Simulation summary

We ran scalar-relativistic r²SCAN on an isolated pair of neutral Zr and Re atoms (lowest electronic state found, the interaction energy over the bare nuclei's repulsion) (remark: not checked against measurements; r2SCAN's free Zr atom has a configuration that isn't the lowest in CCSD(T); lacks spin-orbit coupling, which matters here) and found that its Coulomb screening function at an internuclear distance of 1.1 Å is 0.00334, its Coulomb screening function at an internuclear distance of 1.2 Å is 0.00217, its Coulomb screening function at an internuclear distance of 1.3 Å is 0.00136, its Coulomb screening function at an internuclear distance of 1.4 Å is 0.000805, its Coulomb screening function at an internuclear distance of 1.5 Å is 0.000427 and its Coulomb screening function at an internuclear distance of 1.6 Å is 0.000179.
We ran scalar-relativistic r²SCAN on an isolated Ni⁰–Zr⁰ atom pair (lowest electronic state found, the interaction energy over the bare nuclei's repulsion) (remark: not checked against measurements; r2SCAN's free Zr atom has a configuration that isn't the lowest in CCSD(T)) and found that its Coulomb screening function at an internuclear distance of 1.5 Å is 0.000485, its Coulomb screening function at an internuclear distance of 1.6 Å is 0.000166, its Coulomb screening function at an internuclear distance of 1.8 Å is -0.000188 and its Coulomb screening function at an internuclear distance of 2 Å is -0.000339.
We ran scalar-relativistic r²SCAN on an isolated Fe⁰–Zr⁰ atom pair (lowest electronic state found, the interaction energy over the bare nuclei's repulsion) (remark: not checked against measurements) and found that its Coulomb screening function at an internuclear distance of 0.25 Å is 0.177, its Coulomb screening function at an internuclear distance of 0.3 Å is 0.139, its Coulomb screening function at an internuclear distance of 0.35 Å is 0.108, its Coulomb screening function at an internuclear distance of 0.4 Å is 0.0858, its Coulomb screening function at an internuclear distance of 0.45 Å is 0.0692 and its Coulomb screening function at an internuclear distance of 0.5 Å is 0.0561.
We ran scalar-relativistic r²SCAN on an isolated Sr⁰–Hg⁰ atom pair (lowest electronic state found, the interaction energy over the bare nuclei's repulsion) (remark: not checked against measurements) and found that its Coulomb screening function at an internuclear distance of 2.4 Å is 0.000108, its Coulomb screening function at an internuclear distance of 2.6 Å is 6.38e-05, its Coulomb screening function at an internuclear distance of 2.8 Å is 3.03e-05, its Coulomb screening function at an internuclear distance of 3 Å is 1.02e-05, its Coulomb screening function at an internuclear distance of 3.25 Å is -3.27e-06 and its Coulomb screening function at an internuclear distance of 3.5 Å is -9.04e-06.
We ran scalar-relativistic r²SCAN on an isolated As⁰–Te⁰ atom pair (lowest electronic state found, the interaction energy over the bare nuclei's repulsion) (remark: not checked against measurements; the basis may hold a barely bound electron too tightly) and found that its Coulomb screening function at an internuclear distance of 0.4 Å is 0.0789.
We ran scalar-relativistic r²SCAN on an isolated Cu⁰–Y⁰ atom pair (lowest electronic state found, the interaction energy over the bare nuclei's repulsion) (remark: not checked against measurements) and found that its Coulomb screening function at an internuclear distance of 2 Å is -5.95e-05 and its Coulomb screening function at an internuclear distance of 2.2 Å is -0.000215.
We ran scalar-relativistic r²SCAN on an isolated Sc⁰–Te⁰ atom pair (lowest electronic state found, the interaction energy over the bare nuclei's repulsion) (remark: not checked against measurements) and found that its Coulomb screening function at an internuclear distance of 1.2 Å is 0.00610, its Coulomb screening function at an internuclear distance of 1.3 Å is 0.00444, its Coulomb screening function at an internuclear distance of 1.4 Å is 0.00324, its Coulomb screening function at an internuclear distance of 1.5 Å is 0.00233, its Coulomb screening function at an internuclear distance of 1.6 Å is 0.00161 and its Coulomb screening function at an internuclear distance of 1.8 Å is 0.000566.
We ran scalar-relativistic r²SCAN on an isolated Fe⁰–I⁰ atom pair (lowest electronic state found, the interaction energy over the bare nuclei's repulsion) (remark: not checked against measurements) and found that its Coulomb screening function at an internuclear distance of 1.3 Å is 0.00284, its Coulomb screening function at an internuclear distance of 1.4 Å is 0.00192, its Coulomb screening function at an internuclear distance of 1.5 Å is 0.00126, its Coulomb screening function at an internuclear distance of 1.6 Å is 0.000784, its Coulomb screening function at an internuclear distance of 1.8 Å is 0.000181 and its Coulomb screening function at an internuclear distance of 2 Å is -0.000132.
We ran scalar-relativistic r²SCAN on an isolated P⁰–Co⁰ atom pair (lowest electronic state found, the interaction energy over the bare nuclei's repulsion) (remark: not checked against measurements) and found that its Coulomb screening function at an internuclear distance of 0.5 Å is 0.0682, its Coulomb screening function at an internuclear distance of 0.6 Å is 0.0473 and its Coulomb screening function at an internuclear distance of 0.7 Å is 0.0323.
We ran scalar-relativistic r²SCAN on an isolated Be⁰–Xe⁰ atom pair (lowest electronic state found, the interaction energy over the bare nuclei's repulsion) (remark: not checked against measurements) and found that its Coulomb screening function at an internuclear distance of 2.6 Å is 0.000507, its Coulomb screening function at an internuclear distance of 2.8 Å is 0.000336, its Coulomb screening function at an internuclear distance of 3 Å is 0.000217, its Coulomb screening function at an internuclear distance of 3.25 Å is 0.000118, its Coulomb screening function at an internuclear distance of 3.5 Å is 5.82e-05 and its Coulomb screening function at an internuclear distance of 3.75 Å is 2.35e-05.
We ran scalar-relativistic r²SCAN on an isolated Pd⁰–Cd⁰ atom pair (lowest electronic state found, the interaction energy over the bare nuclei's repulsion) (remark: not checked against measurements) and found that its Coulomb screening function at an internuclear distance of 0.35 Å is 0.0947, its Coulomb screening function at an internuclear distance of 0.4 Å is 0.0744, its Coulomb screening function at an internuclear distance of 0.45 Å is 0.0602, its Coulomb screening function at an internuclear distance of 0.5 Å is 0.0496, its Coulomb screening function at an internuclear distance of 0.6 Å is 0.0340 and its Coulomb screening function at an internuclear distance of 0.7 Å is 0.0226.
When an isolated pair of neutral Cd and In atoms (lowest electronic state found, the interaction energy over the bare nuclei's repulsion) is calculated with scalar-relativistic r²SCAN (remark: not checked against measurements), the Coulomb screening function at an internuclear distance of 0.35 Å is 0.0925, the Coulomb screening function at an internuclear distance of 0.4 Å is 0.0731, the Coulomb screening function at an internuclear distance of 0.45 Å is 0.0595, the Coulomb screening function at an internuclear distance of 0.5 Å is 0.0493, the Coulomb screening function at an internuclear distance of 0.6 Å is 0.0338 and the Coulomb screening function at an internuclear distance of 0.7 Å is 0.0226.
We ran scalar-relativistic r²SCAN on an isolated Li⁰–W⁰ atom pair (lowest electronic state found, the interaction energy over the bare nuclei's repulsion) (remark: not checked against measurements; lacks spin-orbit coupling, which matters here) and found that its Coulomb screening function at an internuclear distance of 0.7 Å is 0.0269, its Coulomb screening function at an internuclear distance of 0.8 Å is 0.0190, its Coulomb screening function at an internuclear distance of 0.9 Å is 0.0134, its Coulomb screening function at an internuclear distance of 1 Å is 0.00938, its Coulomb screening function at an internuclear distance of 1.1 Å is 0.00663 and its Coulomb screening function at an internuclear distance of 1.2 Å is 0.00478.
We ran scalar-relativistic r²SCAN on an isolated Hg⁰–Pb⁰ atom pair (lowest electronic state found, the interaction energy over the bare nuclei's repulsion) (remark: not checked against measurements; lacks spin-orbit coupling, which matters here) and found that its Coulomb screening function at an internuclear distance of 2 Å is 0.000110, its Coulomb screening function at an internuclear distance of 2.2 Å is 3.88e-05, its Coulomb screening function at an internuclear distance of 2.4 Å is 4.93e-06, its Coulomb screening function at an internuclear distance of 2.6 Å is -9.85e-06 and its Coulomb screening function at an internuclear distance of 2.8 Å is -1.5e-05.
When an isolated O⁰–Ti⁰ atom pair (lowest electronic state found, the interaction energy over the bare nuclei's repulsion) is calculated with scalar-relativistic r²SCAN (remark: not checked against measurements; r2SCAN's free Ti atom has a configuration that isn't the lowest in CCSD(T)), the Coulomb screening function at an internuclear distance of 1.3 Å is -0.00180 and the Coulomb screening function at an internuclear distance of 1.4 Å is -0.00324.
When an isolated Ba⁰–Pb⁰ atom pair (lowest electronic state found, the interaction energy over the bare nuclei's repulsion) is calculated with scalar-relativistic r²SCAN (remark: not checked against measurements), the Coulomb screening function at an internuclear distance of 0.4 Å is 0.0576, the Coulomb screening function at an internuclear distance of 0.45 Å is 0.0456, the Coulomb screening function at an internuclear distance of 0.5 Å is 0.0369, the Coulomb screening function at an internuclear distance of 0.6 Å is 0.0246, the Coulomb screening function at an internuclear distance of 0.7 Å is 0.0167 and the Coulomb screening function at an internuclear distance of 0.8 Å is 0.0118.
We ran scalar-relativistic r²SCAN on an isolated P⁰–S⁰ atom pair (lowest electronic state found, the interaction energy over the bare nuclei's repulsion) (remark: not checked against measurements) and found that its Coulomb screening function at an internuclear distance of 1.5 Å is 0.000279, its Coulomb screening function at an internuclear distance of 1.6 Å is -0.000997 and its Coulomb screening function at an internuclear distance of 1.8 Å is -0.00229.
When an isolated pair of neutral I and Ir atoms (lowest electronic state found, the interaction energy over the bare nuclei's repulsion) is calculated with scalar-relativistic r²SCAN (remark: not checked against measurements; lacks spin-orbit coupling, which matters here), the Coulomb screening function at an internuclear distance of 2 Å is -5.85e-06 and the Coulomb screening function at an internuclear distance of 2.2 Å is -8.85e-05.
We ran scalar-relativistic r²SCAN on an isolated N⁰–Xe⁰ atom pair (lowest electronic state found, the interaction energy over the bare nuclei's repulsion) (remark: not checked against measurements) and found that its Coulomb screening function at an internuclear distance of 3 Å is 4.51e-05 and its Coulomb screening function at an internuclear distance of 3.25 Å is 1.37e-05.
When an isolated Ru⁰–La⁰ atom pair (lowest electronic state found, the interaction energy over the bare nuclei's repulsion) is calculated with scalar-relativistic r²SCAN (remark: not checked against measurements), the Coulomb screening function at an internuclear distance of 0.8 Å is 0.0145, the Coulomb screening function at an internuclear distance of 0.9 Å is 0.0102 and the Coulomb screening function at an internuclear distance of 1 Å is 0.00697.
We ran scalar-relativistic r²SCAN on an isolated Pd⁰–Bi⁰ atom pair (lowest electronic state found, the interaction energy over the bare nuclei's repulsion) (remark: not checked against measurements) and found that its Coulomb screening function at an internuclear distance of 0.9 Å is 0.00839, its Coulomb screening function at an internuclear distance of 1 Å is 0.00592 and its Coulomb screening function at an internuclear distance of 1.1 Å is 0.00422.
We ran scalar-relativistic r²SCAN on an isolated pair of neutral B and K atoms (lowest electronic state found, the interaction energy over the bare nuclei's repulsion) (remark: not checked against measurements) and found that its Coulomb screening function at an internuclear distance of 2.2 Å is -0.00104.
When an isolated Ar⁰–Rb⁰ atom pair (lowest electronic state found, the interaction energy over the bare nuclei's repulsion) is calculated with scalar-relativistic r²SCAN (remark: not checked against measurements), the Coulomb screening function at an internuclear distance of 3 Å is 5.85e-05, the Coulomb screening function at an internuclear distance of 3.25 Å is 3.06e-05 and the Coulomb screening function at an internuclear distance of 3.5 Å is 1.81e-05.
When an isolated pair of neutral Cl and Ag atoms (lowest electronic state found, the interaction energy over the bare nuclei's repulsion) is calculated with scalar-relativistic r²SCAN (remark: not checked against measurements), the Coulomb screening function at an internuclear distance of 1.2 Å is 0.00460, the Coulomb screening function at an internuclear distance of 1.3 Å is 0.00314, the Coulomb screening function at an internuclear distance of 1.4 Å is 0.00206, the Coulomb screening function at an internuclear distance of 1.5 Å is 0.00126, the Coulomb screening function at an internuclear distance of 1.6 Å is 0.000669 and the Coulomb screening function at an internuclear distance of 1.8 Å is -7.54e-05.